Computed values

With HSE06@PBE, we obtain for rhombohedral Li2GeMoO6 (R-3, no. 148) (under 8 GPa) a calculated band-gap energy of 4.2 eV.